Simulation summary

Compound & Space group & Functional & r²SCAN energy gap with spin-orbit interaction [eV] & observed \\
\hline
Zn5Al2S8 & I-4m2 & r²SCAN+SOC & 2.94 & - \\
H1 O8 V3 & P2$_1$/m & r²SCAN+SOC & 2.24 & - \\
K4 P2 Pd1 S8 & P$\bar{1}$ & r²SCAN+SOC & 1.91 & - \\
NZP-type KZr$_2$(PO$_4$)$_3$ & - & r²SCAN+SOC & 5.08 & - \\
Cl2 F2 Ga1 Na1 & Cmcm & r²SCAN+SOC & 4.75 & - \\
NaLaZr2O6 & Imm2 & r²SCAN+SOC & 4.28 & - \\
Br4 Cl2 Zr3 & P3m1 & r²SCAN+SOC & 0.70 & - \\
Ba2 Be2 Ce1 P4 & C2/m & r²SCAN+SOC & 0.75 & - \\
KHCO$_2$ & Cmcm & r²SCAN+SOC & 4.79 & - \\
Al1 Mo2 Na1 O8 & P$\bar{3}$m1 & r²SCAN+SOC & 4.27 & Al1 Mo2 Na1 O8 (monoclinic, C2/c): optical gap 4.5 eV (ceramic, diffuse reflectance) \\
TlSb(SO4)2 & P-3 & r²SCAN+SOC & 4.11 & - \\
Cu2 Mg1 Se4 Ti1 & I$\bar{4}$2m & r²SCAN+SOC & 0.86 & - \\
Ga1 N1 O1 Zn1 & P3m1 & r²SCAN+SOC & 0.00 & - \\
Ca3 Mg1 O4 & Pmmm & r²SCAN+SOC & 4.48 & - \\
Ga1 H1 Se1 & Cm & r²SCAN+SOC & 2.38 & - \\
C$_{16}$H$_{28}$N$_6$O$_{18}$P$_4$Zn$_2$ & P$\bar{1}$ & r²SCAN+SOC & 4.06 & - \\
Ac1 O4 P1 & P2$_1$/c & r²SCAN+SOC & 6.45 & - \\
Cl1 Hg3 O4 P1 & P2$_1$3 & r²SCAN+SOC & 2.82 & - \\
Ga1 Rh1 Se3 & P2$_1$/m & r²SCAN+SOC & 0.88 & - \\
Ag3 Br4 Li1 & I$\bar{4}$2m & r²SCAN+SOC & 2.13 & - \\
C$_{10}$H$_{12}$N$_2$O$_5$S & P2$_1$ & r²SCAN+SOC & 4.19 & - \\
C32H26O6 & P-1 & r²SCAN+SOC & 2.22 & - \\
B18 H16 S2 & P2$_1$/c & r²SCAN+SOC & 4.31 & - \\
Cs2 O16 Se3 U2 & P$\bar{4}$2$_1$m & r²SCAN+SOC & 2.49 & - \\